HSE06 predicts that MoRuCoAl (space group Pmmm, No. 47) has a longitudinal speed of sound in a polycrystal of 6.609 km/s, a transverse speed of sound in a polycrystal of 3.671 km/s and an elastic Debye temperature of 510.6 K.

PBE0-1/3 gives Cs4Mg2Cd2Sb3As (space group Fmm2, No. 42) (under 2 GPa) a calculated band gap of 1.96 eV.

N12 predicts that SrVAlS4 (space group P4/nbm, No. 125) has a net moment of 0.29 μB per atom.

HSE06 predicts that Al5InP2As4 (space group P3m1, No. 156) has a volume of 22.9 Å³ per atom.

r2SCAN gives Mn3Pt4Ni4 (space group Immm, No. 71) (-2.25% equibiaxial strain in (001)) (remark: not the ground state) a net moment of 1.36 μB per atom.

GLLB-SC gives MgSn2Se3 (space group C2/m) (C2/m order) a calculated band gap of 0.86 eV.

WC gives ZnSnO2 (space group Pmmn, No. 59) a calculated band gap of 0.50 eV.

HSE06 gives Fe2AgAl3 (space group P4/mmm, No. 123) a lowest optical phonon at the zone centre (negative if imaginary) of -45.61 cm⁻¹.

PBEsol gives PtNi2Cu3 (space group Amm2, No. 38) an energy of formation of -0.03 eV per atom.

HISS gives C8H8OS2 (space group P-1, No. 2) (+0.5% equibiaxial strain in (001)) a calculated band gap of 3.02 eV.

PBEsol gives GaSnBi2 (space group Fm-3m, No. 225) a density of states within about 0.2 eV of the Fermi level of 0.620 states/eV per atom.

HSE06+D3(BJ) predicts that C2H6N10S2 (space group P-1, No. 2) (under 6 GPa) (remark: without LO-TO splitting) has a top optical phonon of 3215 cm⁻¹.

PET-OMat-S (machine-learned potential) predicts that BaCaIrZn6 (space group P3m1, No. 156) (remark: doubtful: it relaxed to a cell whose proportions differ from the given one's by over 8%) has an energy of formation of -0.21 eV per atom.

sX-LDA gives C14H12N2O4 (space group P-1, No. 2) (under 6 GPa) a calculated band gap of 2.90 eV.

PBEsol gives CdZn3S2Se2 (space group Pmm2, No. 25) (remark: doubtful) a mean electronic relative permittivity of 6.904 and a long-wavelength refractive index (mean over directions) of 2.628.

PET-OMat-S (machine-learned potential) predicts that Mg2RhCuO6 (space group R3, No. 146) has a volume of 10.3 Å³ per atom.

r2SCAN predicts that Ba3FeSn2O9 (space group P-3m1, No. 164) (under 2.5 GPa) has a lattice constant a of 5.731 Å, a lattice constant c of 7.031 Å, a density of 7.052 g/cm³, a mean distance to the nearest neighbour of 2.166 Å, a shortest distance from O to its first shell of neighbours of 1.962 Å and a longest distance from O to its first shell of neighbours of 2.075 Å.

r2SCAN predicts that Ti2CuAl (space group Pmmm) (-1.5% biaxial strain in the (001) plane) has a density of states within about 0.2 eV of the Fermi level of 0.847 states/eV per atom, an energy relative to the unstrained cell of 5.434 meV/atom and a mean in-plane stress, positive in tension of -3.377 GPa.

PBEsol gives AlIn3Ga4As6Sb2 (space group Pm, No. 6) a volume of 26.2 Å³ per atom.

r2SCAN+rVV10 predicts that GeAsS3 (space group C2/m, No. 12) has an energy of formation of -0.28 eV per atom.

HSE06 predicts that SrFeAl2 (space group P21/m) has a volume of 22.9 Å³ per atom.

PET-OMat-S (machine-learned potential) gives Ti3TaCo4Al4 (space group Pmm2, No. 25) (+1% equibiaxial strain in (001)) an energy relative to the unstrained cell of 1.368 meV/atom and a mean in-plane stress, positive in tension of 1.633 GPa.

MS-PBEl predicts that Ga4Al4AsPSb6 (space group Cm, No. 8) (under 1.5 GPa) has a density of states within about 0.4 eV of the Fermi level of 0.045 states/eV per atom.

DD-r2SCANH predicts that Lu8O8H7F (space group R3m, No. 160) (under 10 GPa) has a calculated smallest direct gap of 5.194 eV.

TASK predicts that TiCr2S6 (space group C2/m) has a net moment of 0.48 μB per atom.

LDA (VWN) predicts that Cd4La3LuPd8 (space group R-3m, No. 166) has a density of states within about 0.4 eV of the Fermi level of 0.483 states/eV per atom.

r2SCAN+D3(BJ) gives Ti3SeTe5 (space group P3m1, No. 156) an energy of formation of -0.91 eV per atom.

r2SCAN gives MgHfZn (space group P4/nmm, No. 129) a density of states within about 0.2 eV of the Fermi level of 0.467 states/eV per atom.

r2SCAN predicts that ZrHf4Co (space group P4/mmm, No. 123) ([001] axis strained uniaxially by -1.2%) has a mean transverse strain of 0.391 %.

PBEsol gives a sheet of AlSe (+2% biaxial strain in its plane) an energy relative to the unstrained cell of 6.223 meV/atom and a mean in-plane stress, positive in tension of 1.731 N/m.

r2SCAN+rVV10 gives YAuO3 (space group R-3c) (remark: doubtful: it includes the strain energy of another functional's geometry) an energy of formation of -1.80 eV per atom.

r2SCAN+D3(BJ) gives GeH3BCl5NSi (space group P21/m, No. 11) (remark: doubtful) a mean electron mass of 2.44 electron masses.